Simulation summary

aqueous species Hf(C5H7O2)(OH)(H2O)4²⁺, pentagonal bipyramidal, singlet, ligand bound by 2 carbonyl O; ligand, in any protonation state: acetylacetonate; B3LYP-D4/C-PCM with 12 explicit outer waters; mean bond length from Hf to the ligand's carbonyl O 2.142 Å; mean Hf–O(hydroxo) distance 2.014 Å; mean Hf–O(aqua) distance 2.224 Å; count of donated hydrogen bonds to outer-sphere water 9; n_HB accepted from outer-shell waters 1